[r2SCAN] Pd6AgBi2 [C2/m]: Bader partial charge averaged over Pd sites = -0.21 e, Bader partial charge averaged over Ag sites = 0.07 e, Bader partial charge averaged over Bi sites = 0.60 e
[r2SCAN+rVV10] orthorhombic At5 Cs2 V1 [Fmm2]: Bader partial charge averaged over Cs sites = 0.81 e, Bader partial charge averaged over V sites = 1.25 e, Bader partial charge averaged over At sites = -0.58 e
[r2SCAN+U] heterosite iron phosphate: Bader partial charge averaged over Fe sites = 2.03 e, Bader partial charge averaged over P sites = 3.88 e, Bader partial charge averaged over O sites = -1.48 e
[r2SCAN+rVV10] orthorhombic Bi2 Cs8 Te1 [Immm]: Bader partial charge averaged over Cs sites = 0.65 e, Bader partial charge averaged over Bi sites = -1.84 e, Bader partial charge averaged over Te sites = -1.48 e